First-principles data

Task: estimate the HSE06@PBE result for GaAl2BN4 [Pmm2] (at 4 GPa).
Answer: theoretical band gap Eg 3.0 eV

Task: estimate the DFT (PBEsol) result for ZrCl [P63mc].
Answer: theoretical band gap Eg 0.0 eV

Q: What does GFN1-xTB (tight binding) give for Si-II (+4.5% [110] uniaxial strain, lateral dimensions fixed)?
A: The theoretical band gap Eg is 0.0 eV.
In experiments on unstrained Si (cubic, Fd-3m), the band gap is 1.12 eV (298 K).

Task: estimate the HSE06@PBE result for monoclinic GeSi2N4 [Pm].
Answer: theoretical band gap Eg 5.2 eV

Q: What does PBE0 give for trigonal TlInN2 [P3m1]?
A: The theoretical band gap Eg is 0.8 eV.

Q: What does DFT (r2SCAN) give for trigonal RuCoNiAl6 [P3m1]?
A: The theoretical band gap Eg is 0.0 eV.

Q: What does DFT (PBEsol) give for hexagonal TiTa [P-6m2]?
A: The theoretical band gap Eg is 0.0 eV.

Q: What does DFT (PBEsol) give for orthorhombic Ti2WVO8 [Cmmm] (remark: not the ground state)?
A: The theoretical band gap Eg is 0.0 eV.

Q: What does DFT (r2SCAN) give for trigonal SrMg2Bi2 [P-3m1]?
A: The theoretical band gap Eg is 1.0 eV.

Task: estimate the LDA (VWN) result for breithauptite (NiSb).
Answer: theoretical band gap Eg 0.0 eV

Task: estimate the WC result for tetragonal FeNiB2 [I-4m2].
Answer: theoretical band gap Eg 0.0 eV

Q: What does HSE06@PBE give for cubic Pb2CaWO6 [Fm-3m]?
A: The theoretical band gap Eg is 4.1 eV.

Task: estimate the GW (G0W0@PBE) result for trigonal LaYO3 [P3m1].
Answer: theoretical band gap Eg 5.7 eV

Q: What does HSEsol give for orthorhombic VNbO4 [Cmmm]?
A: The theoretical band gap Eg is 0.0 eV.

Task: estimate the PBEsol+D3(BJ) result for beta-Ge3N4 [P63/m].
Answer: theoretical band gap Eg 1.9 eV

Q: What does hybrid DFT (HSE06) give for monoclinic InGa2AlAs4 [Cm] (uniaxial strain ε = +0.75% along [001])?
A: The theoretical band gap Eg is 1.5 eV.